Calculated properties

trigonal Sn2GeC in P3m1
functional: DFT-LDA
cell volume per atom: 21.1 Å3/atom

tetragonal Sn3HfSe8 in I-42m, +0.75% biaxial strain in the (001) plane
functional: PET-OMAD-S (machine-learned potential)
cell volume per atom: 25.0 Å3/atom

monoclinic PdFeAs2Se2 in P21, at 7.5 GPa
functional: PET-OMAD-S (machine-learned potential)
cell volume per atom: 15.8 Å3/atom

monoclinic Cu3NiPt2 in Cm, -2% biaxial strain in the (001) plane
functional: EAM (force field)
cell volume per atom: 11.8 Å3/atom